DFT results

Crystal	Case	Theory	Ejection angle from the surface normal as the HfS3 clears the surface [°]	Lateral center-of-mass kinetic energy of HfS3 upon detachment from the surface [eV]	Rovibrational kinetic energy of HfS3 as it clears the surface [eV]	Slab kinetic energy at the moment of HfS3 escape [eV]	Maximum slab-atom displacement d_max as the HfS3 clears the surface [Å]
monoclinic HfO2(-111) with oxygen replaced by sulfur at 6.9 per nm², starting from the clean surface	recoil ejection of HfS from the surface, kick along the outward normal to the group HfS as a whole with ligands that it shared with its neighbours, which has 4 Hf-S and 1 S-Hf bonds to the surface and whose Hf lies 1.21 Å below the highest atom, 1.31 nm² cell at 0 K, one trajectory after a recoil of 16.34 eV	r2SCAN molecular dynamics	29	0.32	1.10	1.20	0.89